DFT results

| crystal | system | theory | remark | N 1s binding energy (referenced to the vacuum level of the adsorbate-free surface, calibrated to one measured line) [eV] | ΔE_B(N 1s) relative to the substrate line [eV] |
|---|---|---|---|---|---|
| β-Si₃N₄(0001) (6.0 NH₂/nm², 6.0 NH/nm²) | surface N atom (bonded to 2 H and Si, and to Ni of the adsorbate; donating an H bond to N; level with the adsorbate-free surface's top heavy atom) beside the adsorbed product of the step Ni(CO)4 → Ni(CO)3* + CO, surface coverage 0.67 nm⁻² | HSE06 ΔSCF on r2SCAN+rVV10 geometries | its lab check passed, but had no case like this; the product may have lower forms | 402.42 | 1.99 |